Simulation summary

La4YN5 (I4) / DFT-r2SCAN / 5d-projected electron count per La site in the occupied bands 1.6 / occupied La 5d band center relative to the valence band maximum -1.69 eV / 4f-projected electron count per La site in the occupied bands 0.2 / occupied La 4f band center relative to the valence band maximum -1.14 eV / 4d-projected electron count per Y site in the occupied bands 1.5 / occupied Y 4d band center relative to the valence band maximum -1.58 eV
La5Mg4Cu (P4/mmm) / DFT-r2SCAN / 5d-projected electron count per La site in the occupied bands 2.7 / E_F-referenced center of mass of the occupied La 5d partial DOS -1.23 eV / 4f-projected electron count per La site in the occupied bands 0.1 / E_F-referenced center of mass of the occupied La 4f partial DOS -0.79 eV / 3d-projected electron count per Cu site in the occupied bands 9.7 / E_F-referenced center of mass of the occupied Cu 3d partial DOS -2.95 eV
Sr3CaN2Cl2 (Cm) / DFT-r2SCAN / 2p-projected electron count per N site in the occupied bands 4.9 / occupied N 2p band center relative to the valence band maximum -0.37 eV / 3p-projected electron count per Cl site in the occupied bands 5.8 / occupied Cl 3p band center relative to the valence band maximum -4.82 eV
trigonal Fe2LiKBr8 (#147) / r²SCAN+U+rVV10 / 3p-projected electron count per K site in the occupied bands 6.0 / occupied K 3p band center relative to the valence band maximum -12.40 eV / 3d-projected electron count per Fe site in the occupied bands 5.9 / occupied Fe 3d band center relative to the valence band maximum -5.37 eV / 4p-projected electron count per Br site in the occupied bands 5.5 / occupied Br 4p band center relative to the valence band maximum -1.40 eV
Cr5Ga (Cmmm) / DFT-r2SCAN / 3d-projected electron count per Cr site in the occupied bands 5.0 / occupied Cr 3d band center relative to the valence band maximum -2.33 eV / 4s-projected electron count per Ga site in the occupied bands 1.1 / occupied Ga 4s band center relative to the valence band maximum -7.43 eV / 4p-projected electron count per Ga site in the occupied bands 2.6 / occupied Ga 4p band center relative to the valence band maximum -3.39 eV
ZnNiSnO(PO4)2 (Pnma) / r²SCAN+U / 5p-projected electron count per Sn site in the occupied bands 0.9 / occupied Sn 5p band center relative to the valence band maximum -5.72 eV / 3p-projected electron count per P site in the occupied bands 1.0 / occupied P 3p band center relative to the valence band maximum -5.80 eV / 2p-projected electron count per O site in the occupied bands 5.1 / occupied O 2p band center relative to the valence band maximum -3.48 eV
cubic ZrAs (#225) / DFT-r2SCAN / 4d-projected electron count per Zr site in the occupied bands 3.1 / E_F-referenced center of mass of the occupied Zr 4d partial DOS -3.38 eV / 4s-projected electron count per As site in the occupied bands 1.5 / E_F-referenced center of mass of the occupied As 4s partial DOS -12.04 eV / 4p-projected electron count per As site in the occupied bands 3.8 / E_F-referenced center of mass of the occupied As 4p partial DOS -4.12 eV
monoclinic CdK2PH (#11) / DFT-r2SCAN / 3p-projected electron count per K site in the occupied bands 6.0 / occupied K 3p band center relative to the valence band maximum -14.66 eV / 4d-projected electron count per Cd site in the occupied bands 10 / occupied Cd 4d band center relative to the valence band maximum -8.33 eV / 3p-projected electron count per P site in the occupied bands 4.8 / occupied P 3p band center relative to the valence band maximum -1.21 eV
rhombohedral Ga3Co4Nb (#166) / DFT-r2SCAN / 4d-projected electron count per Nb site in the occupied bands 4.3 / E_F-referenced center of mass of the occupied Nb 4d partial DOS -3.30 eV / 3d-projected electron count per Co site in the occupied bands 7.9 / E_F-referenced center of mass of the occupied Co 3d partial DOS -1.98 eV / 4s-projected electron count per Ga site in the occupied bands 1.1 / E_F-referenced center of mass of the occupied Ga 4s partial DOS -7.61 eV
tetragonal BiCu2Sc2 (#127) / DFT-r2SCAN / 6p-projected electron count per Bi site in the occupied bands 4.0 / E_F-referenced center of mass of the occupied Bi 6p partial DOS -3.41 eV
orthorhombic LaBaSi (#62) / DFT-r2SCAN / 5p-projected electron count per Ba site in the occupied bands 5.9 / E_F-referenced center of mass of the occupied Ba 5p partial DOS -14.24 eV / 5d-projected electron count per La site in the occupied bands 2.5 / E_F-referenced center of mass of the occupied La 5d partial DOS -1.85 eV / 4f-projected electron count per La site in the occupied bands 0.1 / E_F-referenced center of mass of the occupied La 4f partial DOS -1.38 eV
tetragonal Sn2ZnMgSr (#129) / DFT-r2SCAN / 3d-projected electron count per Zn site in the occupied bands 10 / E_F-referenced center of mass of the occupied Zn 3d partial DOS -7.84 eV / 5s-projected electron count per Sn site in the occupied bands 1.7 / E_F-referenced center of mass of the occupied Sn 5s partial DOS -7.43 eV / 5p-projected electron count per Sn site in the occupied bands 3.9 / E_F-referenced center of mass of the occupied Sn 5p partial DOS -2.44 eV
tetragonal CrCoS2 (#115) / r²SCAN+rVV10 / 3d-projected electron count per Co site in the occupied bands 7.7 / E_F-referenced center of mass of the occupied Co 3d partial DOS -2.35 eV / 3d-projected electron count per Cr site in the occupied bands 5.0 / E_F-referenced center of mass of the occupied Cr 3d partial DOS -2.67 eV / 3p-projected electron count per S site in the occupied bands 4.6 / E_F-referenced center of mass of the occupied S 3p partial DOS -4.58 eV
La4SiPSe2 (P2/m) / r²SCAN+rVV10 / 5d-projected electron count per La site in the occupied bands 2.0 / 4f-projected electron count per La site in the occupied bands 0.2 / E_F-referenced center of mass of the occupied La 4f partial DOS -2.10 eV / 3p-projected electron count per Si site in the occupied bands 3.0 / E_F-referenced center of mass of the occupied Si 3p partial DOS -1.26 eV / 3p-projected electron count per P site in the occupied bands 3.8
monoclinic Rb6OI2Cl2 (#12) / r²SCAN+rVV10 / 4p-projected electron count per Rb site in the occupied bands 6.0 / occupied Rb 4p band center relative to the valence band maximum -11.18 eV / 2p-projected electron count per O site in the occupied bands 5.4 / occupied O 2p band center relative to the valence band maximum -0.05 eV / 5p-projected electron count per I site in the occupied bands 5.7 / occupied I 5p band center relative to the valence band maximum -2.45 eV
rhombohedral Sr2CaB2O6 (#166) / DFT-r2SCAN / 2p-projected electron count per B site in the occupied bands 1.0 / occupied B 2p band center relative to the valence band maximum -4.33 eV / 2p-projected electron count per O site in the occupied bands 5.1 / occupied O 2p band center relative to the valence band maximum -2.61 eV
trigonal ScPbAgF6 (#163) / DFT-r2SCAN / 3d-projected electron count per Sc site in the occupied bands 1.0 / occupied Sc 3d band center relative to the valence band maximum -4.39 eV / 2p-projected electron count per F site in the occupied bands 5.6 / occupied F 2p band center relative to the valence band maximum -3.76 eV
monoclinic Pu3CeBr8 (#12) / r²SCAN+rVV10 / 5d-projected electron count per Ce site in the occupied bands 1.5 / E_F-referenced center of mass of the occupied Ce 5d partial DOS -4.13 eV / 4f-projected electron count per Ce site in the occupied bands 1.4 / E_F-referenced center of mass of the occupied Ce 4f partial DOS -0.16 eV / 6d-projected electron count per Pu site in the occupied bands 1.5 / 5f-projected electron count per Pu site in the occupied bands 5.7
C10H22Cl2CuN2 (C2) / r²SCAN+rVV10 / 2p-projected electron count per C site in the occupied bands 3.0 / occupied C 2p band center relative to the valence band maximum -5.33 eV / 3p-projected electron count per Cl site in the occupied bands 5.6 / occupied Cl 3p band center relative to the valence band maximum -1.93 eV
tetragonal ZnNiHf2N (#129) / DFT-r2SCAN / 5d-projected electron count per Hf site in the occupied bands 2.8 / E_F-referenced center of mass of the occupied Hf 5d partial DOS -3.30 eV / 3d-projected electron count per Ni site in the occupied bands 8.9 / E_F-referenced center of mass of the occupied Ni 3d partial DOS -2.63 eV / 3d-projected electron count per Zn site in the occupied bands 9.9 / E_F-referenced center of mass of the occupied Zn 3d partial DOS -7.87 eV
monoclinic Pd8V2Ta (#12) / DFT-r2SCAN / 5d-projected electron count per Ta site in the occupied bands 3.7 / E_F-referenced center of mass of the occupied Ta 5d partial DOS -3.26 eV / 3d-projected electron count per V site in the occupied bands 3.7 / E_F-referenced center of mass of the occupied V 3d partial DOS -1.75 eV / 4d-projected electron count per Pd site in the occupied bands 9.2 / E_F-referenced center of mass of the occupied Pd 4d partial DOS -3.33 eV
orthorhombic Pt2Mo (#63) / DFT-r2SCAN / 4d-projected electron count per Mo site in the occupied bands 5.1 / E_F-referenced center of mass of the occupied Mo 4d partial DOS -3.13 eV / 5d-projected electron count per Pt site in the occupied bands 8.8 / E_F-referenced center of mass of the occupied Pt 5d partial DOS -4.10 eV
monoclinic MnCuKCl5 (#15) / r²SCAN+U+rVV10 / 3p-projected electron count per K site in the occupied bands 6.0 / occupied K 3p band center relative to the valence band maximum -12.27 eV / 3d-projected electron count per Cu site in the occupied bands 9.4 / occupied Cu 3d band center relative to the valence band maximum -2.35 eV / 3d-projected electron count per Mn site in the occupied bands 5.2 / occupied Mn 3d band center relative to the valence band maximum -3.42 eV
tetragonal Ga4AuPd3Sr2 (#115) / DFT-r2SCAN / 4d-projected electron count per Pd site in the occupied bands 9.4 / E_F-referenced center of mass of the occupied Pd 4d partial DOS -3.32 eV / 5d-projected electron count per Au site in the occupied bands 9.6 / E_F-referenced center of mass of the occupied Au 5d partial DOS -5.17 eV / 4s-projected electron count per Ga site in the occupied bands 1.4 / E_F-referenced center of mass of the occupied Ga 4s partial DOS -6.39 eV